When Cd2PI (R3m) is calculated with PET-OMat-S+D3(BJ) (machine-learned potential) (remark: without LO-TO splitting), the ω_max(Γ) is 305 cm-1.
When AlIn3O6 (R3) (-1.2% biaxial strain in the (0001) plane) is calculated with PBEsol (remark: without LO-TO splitting), the ω_max(Γ) is 642 cm-1.